Simulation summary

| Compound | Case | Method | Remark | C_Q(¹¹⁵In) [MHz] |
|---|---|---|---|---|
| reduced-density amorphous InGaZnO4 (ρ = 5.24 g cm⁻³) | In atom (bonded to 6 O; 2.73 Å from the defect) at interstitial H (charge -1; as a hydroxyl; nearest metals Zn at 2.7 Å, In at 2.7 Å, Ga at 3.0 Å, Ga at 3.1 Å and In at 3.2 Å) | LAK on r2SCAN geometries | such values missed their lab check, which had only other elements; a learned potential made the glass; metals trap two of the electrons, and in HSE06 such forms are almost never as stable as charge +1; includes a lasting rearrangement of the glass | 289 |